| formula | space group | system | functional | result |
|---|---|---|---|---|
| PtGeSb | P21/c | - | PET-MAD-S 1.6 (machine-learned potential) | formation energy -0.44 eV per atom |
| ScRu4Sn6 | I-42m | (001) surface, 14.6 Å film | LDA | work function 4.66 eV |